Simulation summary

Formula; Symmetry; System; Method; Remark; Result
silicon on the hafnium site near the interface of a-HfO₂ on a-SiO₂; -; interface 2, depth 0.3 Å into a-HfO₂, 7 oxygen neighbors; HSE06; one site in one model; "net magnetic moment (spin only) in charge state +1 1 μB; closest-neighbor bond length of the Si atom, to O, charge state +1 1.579 Å; intrinsic atomic orbital charge, Si atom, q = +1 1.76 e; Hirshfeld spin on the main spin-bearing atom, O, q = +1 0.59 μB"
slab of Si₀.₅Ge₀.₅(100)-(2×1) with each dimer atom's dangling bond saturated by one Cl and a further 6.5 O atoms adsorbed per nm²; -; A = 1.23 nm² per surface cell; HSE06//r2SCAN+rVV10; "a rebuilt layer, which a real surface needn't reach; one random arrangement of the alloy; r2SCAN+rVV10 missed its lab check on level shifts"; surface-modification-induced change in vacuum level relative to the electrostatic potential at the slab center -0.63 eV
trinickel silicide; Pm-3m, no. 221; vacancy-assisted tantalum migration, at a Ni lattice site with a paired Ni vacancy, rich limits bounded by the pure elements or by spontaneously forming vacancies, no competing compounds included; optB86b-vdW on r2SCAN geometries; "the same calculation in r2SCAN missed its lab check; an upper bound; diffusion in real samples may be far faster"; "activation energy of diffusion with equilibrium vacancies, Ni-rich 2.21 eV; activation energy of diffusion with equilibrium vacancies, Si-rich 1.61 eV"
AlH₃(N(CH₃)₃) on Ni₂Al₃(10-11), Al termination; -; -; optB88-vdW//rev-vdW-DF2; the same calculation in rev-vdW-DF2 missed its lab check; "E_ads (negative if bound) -2.03 eV; formation energy relative to Al(s), CH₄(g), NH₃(g) and H₂(g) 0.36 eV"
reaction Pt(CH3)2(cod)(g) + (CH3)3CNH2(g) → Pt(s) + CH3C(CH2)NH2(g) + 11/2 C2H4(g); -; cod: 1,5-cyclooctadiene; CCSD(T) with measured sublimation enthalpies; -; enthalpy of reaction at 298 K 3.05 eV
(0001) surface of AlN with three fluorine atoms for every four outermost aluminum atoms; -; "Cl atom (bonded to B, and to Al of the surface; one of 2 alike) of intact adsorbed BCl3, coverage 1.00 × 10¹⁴ cm⁻²"; PBEsol ΔSCF on r2SCAN+rVV10 geometries; "its lab check passed, but had no case like this; the slab has an unscreened polarization field; the slab's own field lowers the top's lines by roughly 0.55 eV against the substrate's; a bond of the surface opens"; Cl 2p3/2 core-level binding energy (CLBE, from the surface's pre-adsorption vacuum level, aligned to one measured peak) 206.55 eV
solid Cu2(iPr-amd)2; -; crystal of discrete molecules packed in C2/c, 4 f.u. in the primitive cell; r2SCAN+rVV10//rev-vdW-DF2; "the same calculation in rev-vdW-DF2 missed its lab check on differences between like compounds; melting and decomposition are ignored; a very soft mode may overstate the entropy and pressure"; log10 of the vapor pressure in Pa at 150 °C -0.4
4H-SiC; P63mc; Mg on Si's site next to interstitial C, on the quasi-cubic site of Si, net spin 1 μB at charge +1 and 0 μB at charge 0, in a metastable form at charge +1; DD-r2SCAN; such values missed their lab check; FWHM at 0 K of the luminescence from electron capture by a centre of charge +1 0.42 eV
α-quartz silicon dioxide; P3₂21, no. 154; zirconium–sulfur complex (Zr(Si)–S(O)), net spin moment: 0 μB for charge 0, 1 μB for charge -1; HSE06; such energies were too low in their lab check; "vertical optical ionization energy, electron to the conduction band, initial charge state -1 2.02 eV; vertical luminescence energy for valence-band hole capture, initial defect charge -1 5.80 eV"
SiF₄(ads) on Mo₅Si₃(110) with Si termination; -; -; detailed balance with unit sticking on r2SCAN+rVV10//rev-vdW-DF2; the same calculation in rev-vdW-DF2 missed its lab check on binding energies; "desorption rate constant at 200 °C, log10(k/s⁻¹) 12.4; desorption rate constant at 300 °C, log10(k/s⁻¹) 12.7; desorption rate constant at 400 °C, log10(k/s⁻¹) 12.9"
the reaction BH3* → BH2* + H* on Mo(110) precovered with 6.2 I per nm²; -; 1.12 nm² cell; rev-vdW-DF2; -; "dTS(B-H), breaking bond 1.84 Å; imaginary frequency of the transition state (magnitude, rigid slab) 601 cm⁻¹; total net Bader charge of the adsorbed species in the TS geometry -0.88 e; ZPE difference between transition state and initial state -0.11 eV"
scission of surface-bound Ti(C₆H₆)₂(NH₃) into surface-bound Ti(C₆H₆)(NH₃) and C₆H₆ on the N/Ti termination of TiN(100); -; -; r2SCAN+rVV10//rev-vdW-DF2; this method puts whole depositions too far uphill; reaction energy E_rxn, non-interacting separate adsorbates -0.81 eV
rhombohedral LaAlO3; R-3c; Hf on Al's site next to N on O's site, charge 0, atom: N with 1 Al at 1.86 Å, 1 Hf at 1.98 Å and 4 La at 2.51 to 2.91 Å, part of the defect; r2SCAN; -; net Bader charge on N in the ground state -1.85 e
•N≡Ga3 dangling bond with an added F, near the interface of Si₃N₄ on polar-face GaN; -; 1.0 Å inside GaN from interface 2, Si₃N₄/GaN on the (000-1) N face; HISS; "one site in one model; the site was built around H, so may be tight; a lower structure may be missing; the passivant doesn't stay bonded at the defect; the defect moves or rebonds away from this site; its depth differs with its charge; not checked against measurements"; "reaction energy ΔE of passivation by atom exchange with F₂ molecules, for a Fermi level in the middle of the GaN band gap (ΔE < 0 if exothermic) -2.51 eV; defect passivation reaction energy from HF evolving 1/2 H₂, exothermic negative, EF at midgap of GaN 0.53 eV"
MgZn₃Se₄; P-43m, no. 215; zinc-site zirconium (Zr(Zn)), chemically ordered alloy; DD-RSH-CAM; -; "highest stable charge state 2 e; lowest charge state that is stable 0.00 e"
c-indium(III) oxide; -; indium-site technetium (Tc(In)), charge +3, spin 1/2, on the In site with 6 O at a mean 2.19 Å, about C2 symmetry, nucleus: O with 1 Tc at 1.85 Å and 3 In at 2.34 to 2.42 Å, 1.85 Å from the atom with the most spin, mean of 2 alike; PBEsol on HSE06 geometries; -; "a_iso(¹⁷O) -3.25 MHz; A_dip(¹⁷O) (A∥ = A_iso + 2A_dip) -14.1 MHz; ¹⁷O NQCC 2.98 MHz; net unpaired spin inside the atomic Voronoi polyhedron 0.091 electrons"
an extra Rh atom in hydrogenated amorphous silicon carbonitride (SiCN:H) with 21% H; -; charge +1, Fermi level at mid-gap, mean over cells' lowest sites; r2SCAN+rVV10 on r2SCAN geometries; "not checked against measurements; the glass is a bond-switching model; the guest binds to a flaw of the glass in some cells; the glass settled further in some cells"; "incorporation energy with respect to bulk Rh 0.31 eV; solution energy relative to a free Rh atom -5.48 eV"
amorphous In-Ga oxide (In:Ga = 1:1); -; "O atom (bonded to 2 In and 1 Ga; 2.78 Å from the defect) at an O vacancy (charge 0; the missing O was bonded to 1 In and 2 Ga; nearest metals In at 1.3 Å, Ga at 1.6 Å, In at 3.5 Å, Ga at 3.5 Å and Ga at 3.5 Å)"; r2SCAN; "not checked against measurements; a learned potential made the glass; includes a lasting rearrangement of the glass; with the core hole its sign may differ"; "initial-state ΔBE(O 1s) vs. the O mean in the defect-free film 0.05 eV; initial-state O 1s core-level shift (CLS) from the same atom's binding energy in the pristine structure 0.23 eV"
cubic lanthana; -; lanthanum-site silver (Ag(La)), 24d site, coordinated by 6 O at 2.45 Å on average, elemental reservoirs; r2SCAN with HSE06 band edges; not checked against measurements; "formation energy with the Fermi level at midgap 8.92 eV; q minimizing the formation energy E_f(q) at EF = Eg/2 above the VBM -2 e"
O₂ molecule at an interstitial site in amorphous InGaZnO with an In:Ga:Zn ratio of 2:1:2; -; mean over sites next to voids; HISS; "a learned potential made the glass; not checked against measurements, and a related check on crystals missed"; effective correlation energy U_eff 0.10 eV
bare CoSi2(111), ending in a Si-Co-Si trilayer; -; ordered monolayer of the carboxylic acid C7H6O2 (R-COOH → RCOO* + ½ H2, R = phenyl), surface density 3.28 molecules per nm², 2 in each cell; r2SCAN+rVV10 on rev-vdW-DF2 geometries; "this kind of calculation missed its lab check; such changes were mostly too negative"; work function shift relative to the uncoated surface -2.60 eV
gas-phase dissociative ionization e⁻ + GaMe2(iPr-amd) → GaMe2⁺ + iPr-amd + 2 e⁻; -; iPr-amd: N,N'-diisopropylacetamidinato; PBE0-D3(BJ)//ωB97X-D3(BJ); not checked against measurements; thermochemical reaction threshold ΔE(0 K) 10.08 eV
protonolysis reaction SiHCl(NH₂)₂(g) + NH₃(g) → SiH(NH₂)₃(g) + HCl(g); -; -; CCSD(T)//ωB97X-D3(BJ); the same calculation in ωB97M-V missed its lab check on activation energies; enthalpy of the singlet transition state for step 2 of 2 relative to the separated reactants at 298 K 13.0 kJ mol⁻¹
a parallel bilayer of CdI2-type ZnI2 in AbC CaB stacking; -; sites lettered from the bottom, anions in capitals; LDA; not checked against measurements; "ΔE_stack vs. AbC AbC 61.35 meV per unit cell; interlayer distance between facing atomic planes 4.109 Å"
zinc-blende GaAs; F-43m; Be on Ga's site next to a vacancy of Ga, net spin 2 μB at charge -2 and 1 μB at charge -3; HISS; "the pair isn't bound at some charges; from an extrapolated curve; such barriers missed their lab check, and real ones can be far lower"; ΔEb for electron capture, q = -2 (classical, from potential energy curves along the configuration coordinate) 0.15 eV
the aqueous cleavage of the Ga-O bond of Ga(OH)2(H2O)-OGa(OH)2(H2O) (a cluster model of Ga2O3) by H2O2 (keeping its O-O bond); -; 3 further explicit waters, etchant at 1 mol/L, a path on which the metal first binds the new group; ωB97M-V/SMD//B3LYP-D4; "this method missed its lab check; includes the metal's uptake of water; the metal may hold too few waters; forms with a further bridge, which can be much lower, were left out"; first-intermediate electronic energy (after the metal binds a new group other than water, before bond cleavage) referenced to the reactants at infinite separation -84.4 kJ mol⁻¹
reaction Ir(C2H4)2(Cp)* → Ir(C2H4)(Cp)* + C2H4* on Ir(211) precovered with 4.4 CO per nm²; -; lateral cell area: 1.82 nm²; harmonic transition-state theory on optB88-vdW//rev-vdW-DF2; "the same calculation in rev-vdW-DF2 missed its lab check on clean surfaces' barriers; an adsorbate's ring lies on the surface, and has nearly left its metal; the barrier may be far too high, as the path may not begin at the reactant's lowest pose"; "log₁₀ of the forward rate constant kf (s⁻¹) at 200 °C 1.0; log₁₀ of the forward rate constant kf (s⁻¹) at 300 °C 2.9; log₁₀ of the forward rate constant kf (s⁻¹) at 400 °C 4.2; log10 of the reverse rate constant in s⁻¹ at 300 °C, per site at unit coverages -5.9"
β-Ga2O3; C2/m; Ca on Ga's site next to a vacancy of O, on the Ga site with 4 O neighbours at a mean 1.84 Å and the O site with 3 Ga neighbours at a mean 1.91 Å, net spin 1 μB at charge +2 and 0 μB at charge +1, in a metastable form at charge +1; HISS; such values missed their lab check; FWHM at 0 K of the luminescence from electron capture by a centre of charge +2 0.60 eV
sphalerite zinc(II) selenide; -; zinc-site lead (Pb(Zn)), lowest-energy configuration for each charge state; r2SCAN; not checked against measurements; "relaxation volume of the defect with charge +2, electron chemical potential at the VBM 25.8 Å^3; Ω_rel for q = +2 with EF at the conduction-band minimum 46.9 Å^3; linear strain dependence of the formation energy under in-plane biaxial tension on (001), defect charge +2, Fermi level pinned at the valence band edge -87 meV/%; dE_f/dε (uniaxial stress ∥ [110], tensile ε > 0, q = +2, EF = E_VBM) -44 meV/%"
HfO₂(001) (monoclinic, clean surface); -; "surface Hf atom (bonded to 6 O, and to N of the adsorbate; 1.1 Å below the adsorbate-free surface's top heavy atom) beside reacted SiMe3(NHSiMe3) (split into C3H10NSi (on Hf) and C3H9Si (on O)), coverage 0.95 × 10¹⁴ cm⁻²"; PBEsol ΔSCF on r2SCAN+rVV10 geometries; "its lab check passed, but had no case like this; the surface is metastable, as it has a lower form; its calibration, in a metal, may not carry over; other products may be lower; less sure for a transition metal in a compound"; Hf 4f7/2 core-level binding energy (CLBE, from the surface's pre-adsorption vacuum level, aligned to one measured peak) 21.57 eV
InAs (F-43m) with Ca on 6.25% of the In sites (1.1×10²¹ cm⁻³); -; periodic array of neutral dopants, at the undoped r2SCAN+rVV10 lattice; r2SCAN; not checked against measurements; spin-orbit correction to the Fermi level's depth below the valence band maximum of the undoped host with rigid bands at the same hole density 0.102 eV
beta-silicon nitride; -; germanium–germanium complex (Ge(Si)–Ge(Si)), charge -1, spin 1/2, about C1 symmetry, nucleus: Ge with 4 N at 1.87 to 1.93 Å, part of the defect and with the most spin; HSE06; this charge is never the stable one; "net unpaired spin inside the atomic Voronoi polyhedron 0.349 electrons; s-orbital spin population in the atom's PAW sphere 0.152 electrons; integrated p spin density inside the atomic PAW sphere 0.081 electrons; Nd↑ − Nd↓ in the atom's PAW sphere 0.020 electrons"